At the r2SCAN ΔSCF on r2SCAN+rVV10 geometries level, a surface Rh atom (bonded to 9 Rh, and to N and Hf of the adsorbate; 0.2 Å above the adsorbate-free surface's top heavy atom; one of 3 alike) beside intact adsorbed Hf(NMe2)4 on bare (111)-oriented rhodium surface (adsorbed at a surface density of 1.01 × 10¹⁴ per cm²) (remark: its lab check passed, but had no case like this) shows a core-level Rh 3d5/2 binding energy (from the Fermi level, calibrated to one measured line) of 307.19 eV, a core-level Rh 3d5/2 binding-energy shift (relative to the substrate's own line) of -0.03 eV, an initial-state part of the Rh 3d5/2 shift (relative to the substrate's own line) of -0.23 eV and a final-state (screening) part of the Rh 3d5/2 shift (relative to the substrate's own line) of 0.20 eV.